| crystal | space group | case | theory | ΔE_sub [eV] |
|---|---|---|---|---|
| MgPtPd2 | P4/mmm | Li substituting for Pd, 1 in 16 | r2SCAN | -0.5 |